We ran HSE06 on a pair made of Zr-site Al and the H interstitial (Al_Zr–H_i) in ordered Hf0.5Zr0.5O2 (space group Pc, #7) (net spin 1 μB at charge -1 and 0 μB at charge -2, in a metastable form at charge -2) (remark: one charge is never the lowest (negative U); from an extrapolated curve; such barriers missed their lab check, and real ones can be far lower) and found that its Marcus capture barrier (electron capture at charge -1) is 0.16 eV.